Q: What does r2SCAN molecular dynamics give for the recoil ejection of SiCl from the surface of Si0.5Ge0.5(100)-(2×1):H, one H per dimer atom, with an Cl areal density of 3.3 nm⁻² replacing H (SiCl with 3 Si-Ge bonds to the surface given 8.046 eV of translational energy straight out along the normal, its Si starting 1.93 Å under the highest atom, single run in a 1.22 nm² cell at 0 K)?
A: The sum of the sphere-projected local magnetic moments on the SiCl at 126.7 fs is 0.19 μB, the sum of the sphere-projected local magnetic moments on the SiCl at 161.9 fs is 0.21 μB and the sum of the sphere-projected local magnetic moments on the SiCl at 205.9 fs is 0.28 μB.